Simulation summary

Compound	Case	Functional	Remark	Charge state stable throughout the band gap of Si0.75Ge0.25 [e]
Si dangling bond (backed by two O and one Si) with As in place of the Si near the interface of SiO2 on Si0.75Ge0.25(110) strained to Si	in the amorphous SiO2, 1.4 Å away from interface 1	hybrid DFT (HSE06)	one site in one model; shallow levels aren't counted	0.00